## amorphous multicomponent oxide with In, Ga and Zn cations in a mole ratio of 4:2:3, O atom (bonded to 2 In and 1 Ga at 1.82 to 2.15 Å), non-defective cell, melt-quench realization 4
r²SCAN with semicore states results
remark: such values missed their lab check; a learned potential made the glass
NQCC C_Q for ¹⁷O: 4.47 MHz

## a-InGaZnO4 (low density, 5.53 g/cc), O atom (bonded to 2 In and 2 Zn; 2.72 Å from the defect) at interstitial H (charge -1; as H on metal; nearest metals Zn at 1.6 Å, Zn at 1.7 Å, Zn at 2.9 Å, Zn at 3.1 Å and In at 3.3 Å)
r2SCAN results
remark: such values missed their lab check; a learned potential made the glass; usually not the lowest form at this charge
NQCC C_Q for ¹⁷O: -2.39 MHz
asymmetry parameter of the nuclear quadrupole interaction: 0.63

## amorphous indium gallium oxide with an atomic In:Ga ratio of 1:5, O atom (bonded to 1 In and 3 Ga; to 1 In and 2 Ga without the defect; 2.07 Å from the defect) at an O vacancy holding one H (charge -1; as H on metal; the missing O was bonded to 3 Ga; nearest metals Ga at 2.1 Å, Ga at 2.2 Å, Ga at 2.3 Å, Ga at 3.1 Å and Ga at 3.7 Å)
HSE06 on r²SCAN geometries results
remark: such values missed their lab check; a learned potential made the glass; metals trap two of the electrons, and in HSE06 such forms are almost never as stable as charge +1; includes a lasting rearrangement of the glass; the sign means little, as η is near 1
NQCC C_Q for ¹⁷O: 1.98 MHz

## amorphous multicomponent oxide with In, Ga and Zn cations in a mole ratio of 1:3:6, O atom (bonded to 1 In, 1 Ga and 1 Zn; 3.63 Å from the defect) at an O vacancy (charge +2; the missing O was bonded to 1 In, 1 Ga and 1 Zn; nearest metals Ga at 2.3 Å, Zn at 2.4 Å, In at 2.5 Å, Ga at 2.7 Å and Zn at 3.2 Å)
HSE06 on r²SCAN geometries results
remark: such values missed their lab check; a learned potential made the glass
NQCC C_Q for ¹⁷O: 5.95 MHz

## amorphous multicomponent oxide with In, Ga and Zn cations in a mole ratio of 3:1:1, O atom (of a hydroxyl; neighbours Zn at 1.97 Å (which has 4 O), Ga at 2.07 Å (5 O), Ga at 2.11 Å (5 O); H at 0.978 Å; 0.98 Å from the defect) at an O vacancy holding two H (charge +2; as one H on metal and a hydroxyl; the missing O was bonded to 1 In and 3 Zn; nearest metals In at 2.0 Å, Zn at 2.1 Å, Zn at 2.3 Å, Zn at 2.8 Å and Zn at 3.1 Å)
LAK on r²SCAN geometries results
remark: such values missed their lab check; a learned potential made the glass
NQCC C_Q for ¹⁷O: -6.36 MHz
asymmetry parameter of the nuclear quadrupole interaction: 0.41

## amorphous indium zinc oxide with an atomic In:Zn ratio of 1:2, O atom (bonded to 3 In; 1.83 Å from the defect) at interstitial H (charge +1; as a hydroxyl; nearest metals Zn at 2.5 Å, Zn at 2.5 Å, In at 2.7 Å, In at 2.9 Å and Zn at 3.1 Å)
r2SCAN results
remark: such values missed their lab check; a learned potential made the glass; includes a lasting rearrangement of the glass
NQCC C_Q for ¹⁷O: 2.90 MHz
asymmetry parameter of the nuclear quadrupole interaction: 0.51

## amorphous indium zinc oxide with an atomic In:Zn ratio of 1:3, O atom (bonded to 1 In and 3 Zn at 1.97 to 2.16 Å) (the lower in coupling of 2 such), non-defective cell, melt-quench realization 3
HSE06 on r²SCAN geometries results
remark: such values missed their lab check; a learned potential made the glass
NQCC C_Q for ¹⁷O: -2.53 MHz

## amorphous multicomponent oxide with In, Ga and Zn cations in a mole ratio of 2:2:1, O atom (of a hydroxyl; neighbours Ga at 1.90 Å (which has 4 O), In at 2.26 Å (5 O); H at 0.975 Å; 0.97 Å from the defect) at interstitial H (charge -1; as a hydroxyl; nearest metals Ga at 2.3 Å, Ga at 2.8 Å, In at 2.9 Å, Zn at 2.9 Å and In at 3.3 Å)
LAK on r²SCAN geometries results
remark: such values missed their lab check; a learned potential made the glass; metals trap two of the electrons, and in HSE06 such forms are almost never as stable as charge +1; includes a lasting rearrangement of the glass
NQCC C_Q for ¹⁷O: 6.97 MHz
asymmetry parameter of the nuclear quadrupole interaction: 0.81

## amorphous multicomponent oxide with In, Ga and Zn cations in a mole ratio of 3:1:2, O atom (bonded to 3 In at 2.06 to 2.14 Å), non-defective cell, melt-quench realization 1
r²SCAN with semicore states results
remark: such values missed their lab check; a learned potential made the glass
NQCC C_Q for ¹⁷O: 4.88 MHz

## amorphous In-Ga-Zn oxide (In:Ga:Zn = 2:1:1), O atom (bonded to 3 In and 1 Zn at 2.10 to 2.27 Å), defect-free, quenched sample 2
r²SCAN with semicore states results
remark: such values missed their lab check; a learned potential made the glass
NQCC C_Q for ¹⁷O: -1.81 MHz

## amorphous multicomponent oxide with In, Ga and Zn cations in a mole ratio of 1:3:2, O atom (bonded to 1 Ga and 2 Zn; 2.52 Å from the defect) at interstitial H (charge -1; as H on metal; nearest metals Zn at 1.6 Å, Ga at 1.8 Å, Zn at 2.8 Å, Zn at 2.9 Å and Ga at 2.9 Å)
LAK on r²SCAN geometries results
remark: such values missed their lab check; a learned potential made the glass; usually not the lowest form at this charge
NQCC C_Q for ¹⁷O: 4.03 MHz

## amorphous gallium zinc oxide with an atomic Ga:Zn ratio of 1:1, O atom (bonded to 1 Ga and 3 Zn; 3.63 Å from the defect) at interstitial H (charge -1; as a hydroxyl; nearest metals Ga at 2.3 Å, Zn at 2.5 Å, Zn at 2.8 Å, Zn at 2.9 Å and Zn at 3.0 Å)
r2SCAN results
remark: such values missed their lab check; a learned potential made the glass; metals trap two of the electrons, and in HSE06 such forms are almost never as stable as charge +1; includes a lasting rearrangement of the glass
NQCC C_Q for ¹⁷O: -1.37 MHz
asymmetry parameter of the nuclear quadrupole interaction: 0.63

## amorphous In-Zn oxide (In:Zn = 5:1), O atom (bonded to 4 In; 2.52 Å from the defect) at an O vacancy holding two H (charge 0; as two H on metals; the missing O was bonded to 3 In; nearest metals In at 2.0 Å, In at 2.1 Å, In at 2.3 Å, In at 2.8 Å and In at 3.3 Å)
HSE06 on r²SCAN geometries results
remark: such values missed their lab check; a learned potential made the glass
NQCC C_Q for ¹⁷O: 1.99 MHz

## amorphous multicomponent oxide with In, Ga and Zn cations in a mole ratio of 1:1:4, O atom (bonded to 1 In, 1 Ga and 2 Zn at 1.85 to 2.11 Å), non-defective cell, melt-quench realization 1
r²SCAN with semicore states results
remark: such values missed their lab check; a learned potential made the glass
NQCC C_Q for ¹⁷O: 2.24 MHz

## amorphous In2O3, O atom (bonded to 4 In; 2.74 Å from the defect) at an O vacancy holding one H (charge -1; as H on metal; the missing O was bonded to 3 In; nearest metals In at 1.8 Å, In at 1.9 Å, In at 2.2 Å, In at 3.5 Å and In at 3.5 Å)
r2SCAN results
remark: such values missed their lab check; a learned potential made the glass; it may ionize in a larger cell; metals trap two of the electrons, and in HSE06 such forms are almost never as stable as charge +1
NQCC C_Q for ¹⁷O: -2.67 MHz
asymmetry parameter of the nuclear quadrupole interaction: 0.39

## amorphous multicomponent oxide with In, Ga and Zn cations in a mole ratio of 2:1:2, O atom (bonded to 1 In, 1 Ga and 2 Zn at 1.83 to 2.26 Å), non-defective cell, melt-quench realization 2
LAK on r²SCAN geometries results
remark: such values missed their lab check; a learned potential made the glass
NQCC C_Q for ¹⁷O: -1.30 MHz

## amorphous In-Ga-Zn oxide (In:Ga:Zn = 2:3:1), O atom (bonded to 2 In and 2 Ga at 1.90 to 2.37 Å), defect-free, quenched sample 2
r2SCAN results
remark: such values missed their lab check; a learned potential made the glass
NQCC C_Q for ¹⁷O: -2.88 MHz
asymmetry parameter of the nuclear quadrupole interaction: 0.85

## amorphous indium gallium oxide with an atomic In:Ga ratio of 1:1, O atom (bonded to 2 In and 1 Ga; 3.12 Å from the defect) at interstitial H (charge -1; as H on metal; nearest metals Ga at 1.6 Å, Ga at 2.0 Å, Ga at 2.8 Å, In at 3.2 Å and In at 3.2 Å)
HSE06 on r²SCAN geometries results
remark: such values missed their lab check; a learned potential made the glass; usually not the lowest form at this charge
NQCC C_Q for ¹⁷O: 6.28 MHz

## amorphous indium gallium oxide with an atomic In:Ga ratio of 2:1, O atom (bonded to 2 In and 1 Ga at 1.86 to 2.14 Å) (the lower in coupling of 2 such), non-defective cell, melt-quench realization 2
LAK on r²SCAN geometries results
remark: such values missed their lab check; a learned potential made the glass
NQCC C_Q for ¹⁷O: 2.84 MHz

## amorphous multicomponent oxide with In, Ga and Zn cations in a mole ratio of 1:1:2, O atom (bonded to 2 In and 2 Zn; 3.64 Å from the defect) at an O vacancy (charge 0; the missing O was bonded to 1 In and 3 Zn; nearest metals In at 1.6 Å, Zn at 1.8 Å, Zn at 2.3 Å, Zn at 2.4 Å and Ga at 3.6 Å)
r2SCAN results
remark: such values missed their lab check; a learned potential made the glass
NQCC C_Q for ¹⁷O: -3.36 MHz
asymmetry parameter of the nuclear quadrupole interaction: 0.66

## amorphous gallium zinc oxide with an atomic Ga:Zn ratio of 1:2, O atom (bonded to 1 Ga and 2 Zn; 2.87 Å from the defect) at interstitial H (charge +1; as a hydroxyl; nearest metals Ga at 2.4 Å, Zn at 2.5 Å, Zn at 2.6 Å, Ga at 2.8 Å and Zn at 3.1 Å)
LAK on r²SCAN geometries results
remark: such values missed their lab check; a learned potential made the glass; the sign means little, as η is near 1
NQCC C_Q for ¹⁷O: -2.75 MHz

## amorphous Ga-Zn oxide (Ga:Zn = 1:5), O atom (bonded to 1 Ga and 3 Zn; 3.85 Å from the defect) at an O vacancy (charge 0; the missing O was bonded to 1 Ga and 2 Zn; nearest metals Ga at 1.6 Å, Zn at 1.7 Å, Zn at 2.4 Å, Zn at 2.8 Å and Zn at 2.8 Å)
r2SCAN results
remark: such values missed their lab check; a learned potential made the glass
NQCC C_Q for ¹⁷O: -3.02 MHz
asymmetry parameter of the nuclear quadrupole interaction: 0.25

## amorphous multicomponent oxide with In, Ga and Zn cations in a mole ratio of 4:1:1, O atom (bonded to 3 In; 2.66 Å from the defect) at an O vacancy (charge 0; the missing O was bonded to 3 In and 1 Zn; nearest metals In at 1.7 Å, In at 2.1 Å, Zn at 2.3 Å, In at 2.4 Å and Zn at 3.3 Å)
HSE06 on r²SCAN geometries results
remark: such values missed their lab check; a learned potential made the glass; it may ionize in a larger cell
NQCC C_Q for ¹⁷O: 1.93 MHz

## amorphous indium zinc oxide with an atomic In:Zn ratio of 1:1, O atom (bonded to 2 In and 1 Zn at 1.91 to 2.10 Å), non-defective cell, melt-quench realization 4
HSE06 on r²SCAN geometries results
remark: such values missed their lab check; a learned potential made the glass
NQCC C_Q for ¹⁷O: 4.17 MHz

## amorphous indium gallium oxide with an atomic In:Ga ratio of 3:1, O atom (bonded to 2 In and 1 Ga; 3.42 Å from the defect) (the lower in coupling of 2 such) at interstitial H (charge +1; as a hydroxyl; nearest metals In at 2.5 Å, In at 2.7 Å, In at 2.7 Å, Ga at 2.8 Å and Ga at 2.9 Å)
LAK on r²SCAN geometries results
remark: such values missed their lab check; a learned potential made the glass; includes a lasting rearrangement of the glass
NQCC C_Q for ¹⁷O: 4.89 MHz

## amorphous multicomponent oxide with In, Ga and Zn cations in a mole ratio of 3:2:1, O atom (bonded to 2 In and 1 Ga; 2.09 Å from the defect) at an O vacancy holding one H (charge -1; as H on metal; the missing O was bonded to 3 In and 1 Ga; nearest metals Ga at 1.6 Å, In at 1.7 Å, In at 2.3 Å, In at 2.5 Å and Ga at 3.7 Å)
LAK on r²SCAN geometries results
remark: such values missed their lab check; a learned potential made the glass; it may ionize in a larger cell; metals trap two of the electrons, and in HSE06 such forms are almost never as stable as charge +1
NQCC C_Q for ¹⁷O: 4.95 MHz

## amorphous multicomponent oxide with In, Ga and Zn cations in a mole ratio of 2:1:3, O atom (bonded to 3 In and 1 Zn; 2.68 Å from the defect) at an O vacancy (charge 0; the missing O was bonded to 1 In and 2 Zn; nearest metals In at 1.2 Å, Zn at 2.3 Å, Zn at 2.4 Å, In at 3.0 Å and Zn at 3.1 Å)
HSE06 on r²SCAN geometries results
remark: such values missed their lab check; a learned potential made the glass; includes a lasting rearrangement of the glass
NQCC C_Q for ¹⁷O: 3.23 MHz

## amorphous multicomponent oxide with In, Ga and Zn cations in a mole ratio of 10:1:1, O atom (bonded to 4 In at 2.08 to 2.24 Å), non-defective cell, melt-quench realization 4
LAK on r²SCAN geometries results
remark: such values missed their lab check; a learned potential made the glass
NQCC C_Q for ¹⁷O: -3.17 MHz

## amorphous indium zinc oxide with an atomic In:Zn ratio of 2:1, O atom (bonded to 3 In and 1 Zn; 2.99 Å from the defect) at an O vacancy holding one H (charge -1; as H on metal; the missing O was bonded to 3 In; nearest metals In at 1.5 Å, In at 2.1 Å, In at 2.4 Å, Zn at 2.4 Å and In at 3.6 Å)
r2SCAN results
remark: such values missed their lab check; a learned potential made the glass; it may ionize in a larger cell; metals trap two of the electrons, and in HSE06 such forms are almost never as stable as charge +1; includes a lasting rearrangement of the glass
NQCC C_Q for ¹⁷O: 2.24 MHz
asymmetry parameter of the nuclear quadrupole interaction: 0.24

## amorphous gallium zinc oxide with an atomic Ga:Zn ratio of 2:1, O atom (bonded to 2 Ga and 1 Zn at 1.85 to 1.98 Å), non-defective cell, melt-quench realization 1
HSE06 on r²SCAN geometries results
remark: such values missed their lab check; a learned potential made the glass
NQCC C_Q for ¹⁷O: 4.31 MHz

## amorphous multicomponent oxide with In, Ga and Zn cations in a mole ratio of 5:1:3, O atom (bonded to 4 In; 3.03 Å from the defect) at interstitial H (charge -1; as a hydroxyl; nearest metals Ga at 2.4 Å, Ga at 2.6 Å, Zn at 2.6 Å, In at 2.7 Å and In at 2.8 Å)
LAK on r²SCAN geometries results
remark: such values missed their lab check; a learned potential made the glass; it may ionize in a larger cell; metals trap two of the electrons, and in HSE06 such forms are almost never as stable as charge +1; includes a lasting rearrangement of the glass; the sign means little, as η is near 1
NQCC C_Q for ¹⁷O: 1.34 MHz